crystal & case & functional & d_min(N_ads-Re_surf) [Å] & largest change in hafnium-nitrogen bond length on adsorption [Å] & largest change in carbon-hydrogen bond length on adsorption [Å] & largest change in carbon-nitrogen bond length on adsorption [Å] \\
\hline
TDMAH adsorbed on clean Re(0001) & 0.95 intact molecules per nm² & r2SCAN+rVV10 & 2.31 & 0.097 & 0.016 & 0.015 \\